First-principles data

DFT-LDA gives trigonal ordered Ge0.25Si0.75O2 [P3m1] a cell volume per atom of 17.7 A^3/atom.

GGA-PBEsol predicts that Ga5AlP4As2 [Cm] has a cell volume per atom of 21.0 A^3/atom.

MACE-MPA-0 (machine-learned potential) predicts that rhombohedral MoZr2Ti2C5 [R3m] has a lowest optical phonon frequency at Γ (imaginary shown as negative) of 65.04 cm^-1.

GGA-PBE gives monoclinic Zn5Pd5Zr2 [Cm] (under biaxial strain of +0.8% in the (001) plane) a lattice constant a of 9.178 Å, a unit-cell edge length b of 5.264 Å, a lattice constant c of 8.610 Å, a mass density of 8.700 g/cc, a ⟨dNN⟩ of 2.606 Å and a minimum first-shell distance around Pd of 2.477 Å.